Calculated properties

[r2SCAN] AuNpN (P4/nmm): perceptual lightness L* = 72, colour parameter a* = 5, CIELAB yellow-blue coordinate b* = 6, chroma (C*_ab) = 8
[r2SCAN] Ca₂PdCu₂ (Immm): first-neighbor distance r(Cu–Cu) = 2.47 Å, NN Pd–Cu separation = 2.60 Å, NN Ca–Cu separation = 3.00 Å
[r2SCAN] double perovskite Ca₂LaNbO₆: slope of E_g versus pressure = 13.5 meV/GPa, computed slope of E_g versus the natural logarithm of volume = -1.79 eV, computed a_V (lowest direct gap) = -1.10 eV, bulk modulus (K) = 132 GPa
[r2SCAN] Hg (elemental mercury) (Cmmm): perceptual lightness L* = 79, colour parameter a* = -7, CIELAB yellow-blue coordinate b* = -8, chroma (C*_ab) = 10